Task: estimate the r²SCAN result for an O atom (bonded to 3 In at 2.08 to 2.16 Å) in amorphous In-Ga-Zn-O (In:Ga:Zn = 2:1:1) (pristine structure from quench run 8) (remark: such values missed their lab check; a learned potential made the glass).
Answer: NQCC C_Q for ¹⁷O -3.00 MHz and electric-field-gradient (EFG) asymmetry η 0.85

Task: estimate the PW6B95-D3(BJ)//ωB97X-D3(BJ) result for the gas-phase formation of TaH3Cl2 and HCl from TaH2Cl3 and H2 by protonolysis (remark: the same calculation in ωB97M-V missed its lab check on activation energies; the saddle lies below the separated products).
Answer: H(TS) − H(separated reactants) at 298 K on the singlet (S = 0) surface 133.6 kJ/mol

Q: What does rev-vdW-DF2 give for the transition state of nitrogen in-diffusion at the silicon-terminated NbSi2(10-12) surface (N coverage 4.9 nm⁻² (5 per cell), least strongly bound atom between its lowest-energy surface and subsurface (depth ≤ 2.15 Å) sites, others stay on the surface)?
A: The height h of N above the top atoms of the bare surface is 0.04 Å, the nearest N–Si separation is 1.75 Å, the nearest N–Nb separation is 1.86 Å, the minimum separation between this N and the remaining N adatoms is 2.60 Å and the partial charge on N from Bader analysis is -1.43 e.

Task: estimate the HSE06 result for Ir_In in ZnInGaO4 (space group R3m, no. 160).
Answer: minimum Ir–O interatomic distance in charge state +3 1.93 Å and Ir off-site displacement, q = +3 0.06 Å

Task: estimate the PW6B95-D3(BJ)//ωB97X-D3(BJ) result for the product complex of the gas-phase silylation Cu(dmap)2 + SiHCl3 → Cu(SiCl3)(dmap) + Hdmap (doublet; Hdmap: 1-dimethylamino-2-propanol, dmap: 1-dimethylamino-2-propoxide) (remark: not checked against measurements).
Answer: ΔH_298 with respect to the isolated reactants -35.4 kJ/mol

Task: estimate the r2SCAN+rVV10 result for tetragonal (P42/nmc) ZrO2 with Lu on 6.25% of the cation sites and compensating vacancies on 1.56% of the O sites (clamped to the polar phase's (111) plane at -2% biaxial strain, in its own lowest orientation, one quasi-random Zr30Lu2O63 cell) (remark: this method missed its lab check).
Answer: film energy relative to the polar orthorhombic phase (Pca2_1) film -14.1 meV per formula unit

Q: What does DD-PBE0 on HSE06 geometries give for a nearest-neighbor Sr_Hf–Ta_Hf pair in ferroelectric orthorhombic HfO2 (charge 0, spin 1/2, about C1 symmetry, nucleus: Hf with 7 O at 2.02 to 2.25 Å, 2.08 Å from the atom with the most spin) (remark: this charge is never the stable one; the electron may be partly the host's own; the isotropic part lacks core polarization)?
A: The Hf-177 isotropic HFCC is -24.5 MHz and the axial part (A∥ − A_iso)/2 of the ¹⁷⁷Hf hyperfine tensor is -0.82 MHz.

Q: What does HSE06 on r2SCAN geometries give for an O atom (bonded to 4 In; 2.65 Å from the defect) at interstitial H (charge -1; as H on metal; nearest metals In at 1.7 Å, Zn at 1.8 Å, In at 2.1 Å, In at 3.3 Å and In at 3.4 Å) in a-InZnO (In:Zn = 2:1) (remark: such values missed their lab check; a learned potential made the glass; usually not the lowest form at this charge)?
A: The NQCC C_Q for ¹⁷O is -2.21 MHz.

Task: estimate the PBEsol on HSE06 geometries result for a nearest-neighbor C_Al–Mg_Al pair in alpha-Al2O3 (space group R-3c, no. 167) (charge +1, spin 1/2, about C1 symmetry, nucleus: C with 3 O at 1.29 to 1.30 Å, part of the defect, 2.85 Å from the atom with the most spin).
Answer: ¹³C isotropic hyperfine parameter a_iso -0.22 MHz, dipolar ¹³C hyperfine coupling constant T (A∥ = a_iso + 2T) 0.63 MHz and ∫(ρ↑ − ρ↓) dV over the atom's Voronoi cell 0.000 electrons

Q: What does r²SCAN give for Ag on In's site in zinc-blende InP (space group F-43m) (net spin 2 μB at charge 0 and 1 μB at charge -1) (remark: from an extrapolated curve; such barriers missed their lab check, and real ones can be far lower)?
A: The classical e⁻ capture barrier (CCD curve crossing, q_initial = 0) is 1.42 eV and the classical hole capture barrier at charge -1 from the configuration coordinate diagram is 0.13 eV.

Task: estimate the RPBE//rev-vdW-DF2 result for the dissociation of adsorbed MoO2Br2 into adsorbed MoOBr2 and O on CO-precovered Mo(110) (10.7 CO per nm²) (surface cell area 1.12 nm²) (remark: it may split as it lands; the saddle has no imaginary mode on a rigid slab; further bonds break past the saddle; the reactant is unbound in this method, so this means little).
Answer: activation energy from the adsorbed reactant 0.63 eV

Task: estimate the ωB97M-V//ωB97X-D3(BJ) result for gaseous YH(NEtMe)2 (name: bis(ethylmethylamido)hydridoyttrium) (remark: not checked against measurements).
Answer: VIE 7.67 eV, IE_ad (rearranged cation structure) 6.96 eV, EA_v 0.07 eV, EA_adiab 0.38 eV and VDE (anion) 0.60 eV

Q: What does r²SCAN give for a Zn atom (bonded to 4 O; 3.54 Å from the defect) at interstitial H (charge +1; as a hydroxyl; nearest metals Ga at 2.5 Å, Zn at 2.6 Å, Ga at 3.2 Å, Zn at 3.3 Å and Ga at 3.3 Å) in a-GaZnO (Ga:Zn = 2:1) (remark: such values missed their lab check; a learned potential made the glass; includes a lasting rearrangement of the glass)?
A: The ⁶⁷Zn C_Q is 46.4 MHz and the electric-field-gradient (EFG) asymmetry η is 0.85.

Q: What does HSE06 ΔSCF on r2SCAN geometries give for an O atom (neighbours Ga at 1.76 Å (which has 4 O), Ga at 1.78 Å (4 O)) in Ga2O3 (amorphous) (pristine structure from quench run 5) (remark: not checked against measurements; a learned potential made the glass)?
A: The EB(O 1s) − ⟨EB(O 1s, defect-free film)⟩ is -1.07 eV.

Task: estimate the HSE06 result for interstitial Zn in GaAlSb2 (space group P-4m2) (an ordered alloy) (remark: a lower state may be missing; this method missed its lab check on levels).
Answer: ZPL position for hole capture by a center of charge 0 0.90 eV, Franck–Condon shift for hole capture at charge 0 0.08 eV, PL band maximum ħω_max for radiative capture of a VBM hole in charge state 0 0.82 eV and emission linewidth at 300 K for hole capture by the 0 charge state 0.15 eV

Task: estimate the HSE06 result for a vanadium substitutional on Si in 4H-SiC (4H polytype, charge 0, spin 1/2, on the quasi-cubic site of Si, about Cs symmetry, nucleus: Si with 4 C at 1.87 to 1.89 Å, 3.09 Å from the atom with the most spin, mean of 2 alike, the higher in isotropic coupling's size of 2 such) (remark: the isotropic part lacks core polarization).
Answer: ²⁹Si A-tensor principal component of least magnitude -20.7 MHz, ²⁹Si A-tensor principal component of second-largest magnitude -21.2 MHz and ²⁹Si A-tensor eigenvalue of greatest magnitude -25.3 MHz

Q: What does harmonic transition-state theory on r2SCAN+rVV10//rev-vdW-DF2 give for acac dissociation from adsorbed Al(acac)Cl2 to AlCl2* + acac* on Al-terminated NiAl(100) (acac: acetylacetonate) (remark: the same calculation in rev-vdW-DF2 missed its lab check on barriers; an adsorbate has partly split; DFT didn't follow the whole path)?
A: The log10 of the rate constant of the forward reaction in s⁻¹ at 200 °C is 2.8, the log10 of the rate constant of the forward reaction in s⁻¹ at 300 °C is 4.7 and the log10 of the rate constant of the forward reaction in s⁻¹ at 400 °C is 6.0.

Q: What does r2SCAN-D4/SMD//B3LYP-D4 give for the aqueous cleavage of the Ga-O bond of Ga(OH)2(H2O)-OGa(OH)2(H2O) (a cluster model of Ga2O3) by H2PO4⁻ (3 further explicit waters, etchant at 1 mol/L, a path on which the metal first binds the new group) (remark: this method missed its lab check; includes the metal's uptake of water; the metal may hold too few waters; forms with a further bridge, which can be much lower, were left out)?
A: The relative Gibbs energy of the post-reaction complex (25 °C, separated reactants as zero) is -48.8 kJ/mol.

Q: What does harmonic transition-state theory on r2SCAN+rVV10//rev-vdW-DF2 give for the reaction cod* → cyclo[CCH2CH2CHCHCH2CH2CH]* + H* on Al/Cu-terminated θ-CuAl2(101) (cod: 1,5-cyclooctadiene) (remark: the same calculation in rev-vdW-DF2 missed its lab check on barriers)?
A: The log10 of the rate constant of the forward reaction in s⁻¹ at 200 °C is 3.7, the log10 of the rate constant of the forward reaction in s⁻¹ at 300 °C is 5.1, the log10 of the rate constant of the forward reaction in s⁻¹ at 400 °C is 6.1, the log₁₀(k_−1/s⁻¹), reverse step, per site with θ = 1 for each reacting adsorbate, T = 300 °C is 1.5 and the log10 of the reaction probability per gas-surface collision at 300 °C is -5.5.

Q: What does rev-vdW-DF2 on r2SCAN+rVV10 geometries give for one triplet O2 molecule in amorphous ZrSiO4 (at one cell's bottleneck, in a ring of 3 Zr, 2 Si and 5 O atoms, centred 1.95 Å from the nearest atom of the undisturbed glass, closest contact O to O 2.35 Å) (remark: not checked against measurements; a learned potential made the glass; bonds of the glass change; the search can miss sites where the gas takes an electron or reacts)?
A: The activation energy for permeation, from the gas phase to the top of the easiest path through the glass is 1.70 eV and the Ea for diffusion (highest transition state on the easiest route through the glass vs. the most stable site) is 1.51 eV.

Q: What does HSE06 give for a nearest-neighbor Al_B–Al_B pair in hexagonal BN (at the measured lattice, charge +1, spin 1/2, about C2 symmetry, nucleus: B with 3 N at 1.41 to 1.43 Å, 1.41 Å from the atom with the most spin) (remark: in a test radical the isotropic part was over 25% off the all-electron value)?
A: The principal ¹¹B hyperfine coupling constant of smallest magnitude is -17.0 MHz, the principal ¹¹B hyperfine coupling constant with the second-largest absolute value is -25.5 MHz, the largest-magnitude principal value of the ¹¹B hyperfine tensor is -28.6 MHz and the core spin-polarisation contribution to the ¹¹B Fermi contact term is 2.00 MHz.

Task: estimate the PBEsol with a finer k-mesh on r2SCAN+rVV10 geometries result for a shorted metal-ferroelectric-metal structure of Pca2_1 HfO2(001) with Mo(110) as top and bottom electrodes (8 cation planes thick, bcc Mo strained to fit the film, abrupt single-domain model, polarization counted from cubic fluorite, with 1 O added for each outermost cation at its top interface, polarized away from the top interface) (remark: the same calculation in HSE06 missed its lab check).
Answer: electron injection barrier at the electrode from which the polarization points away 1.98 eV, n-type Schottky barrier with polarisation pointing towards the interface 2.06 eV, Φp (P pointing away from the interface) 2.40 eV and hole injection barrier at the electrode to which the polarization points 2.31 eV

Task: estimate the ωB97M-V/C-PCM//B3LYP-D4 result for GeH(OH)2–SiH3 + H3O⁺(aq) (Ge–Si acid hydrolysis, SiGe cluster model) (extra explicit H2O: 3, etchant: 1 mol/L, mechanism: dissociative) (remark: this method missed its lab check; probably too high, as the hydronium must stay beside the bond; ωB97M-V's barriers for Ge and SiGe are far above those from measured etch rates).
Answer: effective activation Gibbs energy at 25 °C (maximum rise above the lowest preceding minimum, reactants included) 211.0 kJ/mol and log₁₀(k_TST/s⁻¹) per bond (25 °C, [etchant] = 1 M) -24.2

Q: What does PBEsol on HSE06 geometries give for W_Al in wurtzite AlN (charge -1, spin 2, about Cs symmetry, nucleus: Al with 4 N at 1.83 to 1.90 Å, 3.32 Å from the atom with the most spin, mean of 2 alike) (remark: sensitive to the k-mesh; the isotropic part lacks core polarization)?
A: The isotropic hyperfine parameter a for ²⁷Al is 11.9 MHz and the ²⁷Al dipolar hyperfine coupling b (A∥ = a_iso + 2b) is 0.51 MHz.